Simulation summary

[AM05] Cd3SeTe2 (I-4m2), (1 0 0) facet, t_film = 4.5 Å (remark: doubtful: it includes the strain energy of another functional's geometry): surface energy = 0.2 J/m2
[r2SCAN] ZnCoBr4, sheet: net magnetic moment = 0.5 μB/atom
[GFN1-xTB (tight binding)] In7P5As2 (R3m): elastic constant C44 = 17.49 GPa, Poisson's ratio (Hill average) = 0.350, Vickers hardness (empirical estimate) = 3.151 GPa
[PBE] ZrTiS4 (P2_12_12): formation energy = -1.3 eV/atom
[PBE] CaV2O6 (C2/m), neutral O vacancy (Vac_{O}) (site 1 of 3), 27-atom host supercell (remark: doubtful): largest spin moment on one atom = 0.435 μB
[vdW-DF-cx] LiLa2TaO6 (P21/c) (remark: doubtful: it includes the strain energy of another functional's geometry): formation energy = -3.4 eV/atom
[PBE] V2TaNbO8 (Immm): theoretical band gap = 0.0 eV
[HSE03] SnSi11 (R3), neutral Si vacancy (V_{Si}) (site 6 of 7), 48-atom host supercell (remark: doubtful: the step to a band edge, which was taken from another method's bands, may not hold here): theoretical widest gap near the Fermi level = 0.373 eV, theoretical gap between filled and empty levels = 0.373 eV
[SevenNet-0+D3(BJ) (machine-learned potential)] NaBiS2 (R-3m), neutral Na vacancy (V_{Na}), 28-atom supercell, referenced to the pure elements: formation energy = 2.6 eV
[PBE] HfN (P6_3/mmc) (remark: doubtful: it includes the strain energy of another functional's geometry): formation energy = -1.9 eV/atom; vs experimental value: HfN (Fm-3m): formation enthalpy = -374 kJ/mol, or -1.94 eV/atom (298 K)
[PBEsol+D3(BJ)] Li2CdSiGe2 (R3m), (11-20) facet, t_film = 8.7 Å (remark: doubtful: it includes the strain energy of another functional's geometry): surface energy = 0.8 J/m2
[SevenNet-l3i5 (machine-learned potential)] zinc-blende CdTe (F-43m), neutral Te interstitial, 32-atom cell, Cd-rich: formation energy = 2.3 eV